Calculated properties

Ti2Pt2Cu2InAl (space group P-4m2, no. 115), Ti-site Nb (14-fold site), on 1 of 8 sublattice sites by MACE-MPA-0 (machine-learned potential) → substitution energy 0.8 eV
Ti2Ge (space group P4/nmm, no. 129), Ti-site Zr (5-fold site), on 1 of 16 sublattice sites by DFT-r2SCAN → substitution energy -0.3 eV
ferroferric oxide (space group Amm2, no. 38), Fe-site Be (site 1 of 2), on 1 of 18 sublattice sites by r2SCAN+rVV10 → substitution energy -1.9 eV
Pt2Al (space group Fm-3m, no. 225), Pt-site Pd, on 1 of 16 sublattice sites by r2SCAN+SOC (remark: doubtful: it includes the strain energy of another functional's geometry) → substitution energy 0.2 eV
In2Ga2N3As (space group R3m, no. 160), In-site Mg (4-fold site), on 1 of 8 sublattice sites by DFT-HSE06 (remark: doubtful: it includes the strain energy of another functional's geometry) → substitution energy -1.7 eV
In8As5Sb3 (space group Pm), Cd substituting for In (site 8 of 8), 1 in 16 by DFT (LDA) (remark: doubtful: it includes the strain energy of another functional's geometry) → substitution energy 0.6 eV
MnCoGe (space group P63/mmc, no. 194), Ge-site Ir, on 1 of 12 sublattice sites by DFT-HSE06 (remark: doubtful: it includes the strain energy of another functional's geometry) → substitution energy 2.7 eV
TiS2 (space group I41/amd), Au substituting for Ti, 1 in 8 by DFT-PBEsol → substitution energy 5.2 eV
corundum-type Ti2O3 (space group R-3c), Pb substituting for Ti, 1 in 16 by DFT-PBEsol → substitution energy 5.6 eV
La3CuAl3Si2 (space group P31m, no. 157), Si-site In, on 1 of 6 sublattice sites by SOGGA → substitution energy 0.9 eV
lithium niobate-type magnesium titanate, Ti-site In, on 1 of 8 sublattice sites by DFT-r2SCAN → substitution energy 7.3 eV
Hf2TiSSe5 (space group P3m1), As substituting for S, 1 in 4 by DFT (LDA) (remark: doubtful: it includes the strain energy of another functional's geometry) → substitution energy 2.4 eV
Rb3LaCl6 (space group R-3), Ba substituting for La, 1 in 4 by PET-OMat-S (machine-learned potential) → substitution energy 2.1 eV
In2Ga2Al3Sb7 (space group P1, no. 1), Sb-site Te (site 3 of 7), on 1 of 14 sublattice sites by DFT-HSE06 (remark: doubtful: it includes the strain energy of another functional's geometry) → substitution energy 0.5 eV
Cs2LiBiCl6 (space group Fm-3m, no. 225), Bi-site Zr, on 1 of 4 sublattice sites by DFT (LDA) (remark: doubtful: it includes the strain energy of another functional's geometry) → substitution energy -3.0 eV
La2Pt4Ga3Al (space group P-4m2, no. 115), La-site Ba, on 1 of 8 sublattice sites by MACE-MPA-0 (machine-learned potential) → substitution energy 1.2 eV